Formula & Space group & Theory & Result \\
\hline
FeB-type YNi & Pnma & DFT-r2SCAN & cohesive energy 4.75 eV per atom \\
cobalt monoboride & Pnma, orthorhombic & r2SCANh & computed minimum vertical gap between the valence and conduction bands 0.14 eV \\